{"formula": "LaYO3", "sg": "P3m1", "case": "(11-20) face, 3.8 Å thick", "xc": "HSE06@PBE", "ionization energy [eV]": 5.53}
{"formula": "CdHgZn2S4", "sg": "P3m1", "case": "(11-20) face, 5.9 Å thick", "xc": "DFT (PBEsol)", "ionization energy [eV]": 6.02}
{"formula": "Ag2AlGaAs2I2", "sg": "C2", "case": "(100) face, 12.3 Å thick", "xc": "HSE06@PBE", "ionization energy [eV]": 5.45}
{"formula": "Ti4N4Cl3Br", "sg": "Fmm2", "case": "two-dimensional (2D) nanosheet, 1 ML", "xc": "r²SCAN+D3(BJ)-ATM", "remark": "doubtful", "ionization energy [eV]": 6.80}
{"formula": "CdO", "case": "thin (001)-oriented layer, thickness ≈ 12 Å, Zn substituted for the outermost Cd", "xc": "r2SCAN meta-GGA", "ionization energy [eV]": 6.04}
{"formula": "HfSiO4", "sg": "F-43m", "case": "(110) face, 8.8 Å thick", "xc": "DFT (PBE)", "ionization energy [eV]": 5.89}
{"formula": "ordered AlP0.5Sb0.5", "sg": "R3m", "case": "(11-20) face, 14.4 Å thick", "xc": "DFT (PBEsol)", "ionization energy [eV]": 4.83}
{"formula": "CuPt-ordered InP0.5As0.5", "sg": "R3m", "case": "(11-20) face, 8.4 Å thick", "xc": "r2SCAN meta-GGA", "ionization energy [eV]": 5.30}
{"formula": "GeAsSe", "sg": "Pnna", "case": "two-dimensional (2D) nanosheet, N = 2 layers", "xc": "DFT-LDA", "ionization energy [eV]": 5.79}
{"formula": "InGaTe5", "sg": "I-4", "case": "(100) surface, 11.9 Å film", "xc": "RPBE", "ionization energy [eV]": 5.26}
{"formula": "Mg3H2Cl4", "sg": "I4/mmm", "case": "(100) surface, 3.6 Å film", "xc": "DFT (PBEsol)", "ionization energy [eV]": 7.38}
{"formula": "SnPbGe2", "sg": "R3m", "case": "(11-20) face, 4.5 Å thick", "xc": "DFT (PBE)", "ionization energy [eV]": 4.40}
{"formula": "ordered In0.5Al0.5Sb", "sg": "R3m", "case": "(11-20) face, 9.0 Å thick", "xc": "HSE06 hybrid DFT", "ionization energy [eV]": 5.12}
{"formula": "InSb", "case": "thin (110)-oriented layer, thickness ≈ 12 Å", "xc": "HSE06@PBE", "ionization energy [eV]": 4.77}
{"formula": "ZnGeBr6", "sg": "R3", "case": "two-dimensional (2D) nanosheet, 1 ML", "xc": "PBE+D3(BJ)", "ionization energy [eV]": 6.90}
{"formula": "ordered In0.4Al0.6As", "sg": "Imm2", "case": "(100) face, 6.2 Å thick", "xc": "PBE0@PBE", "ionization energy [eV]": 5.93}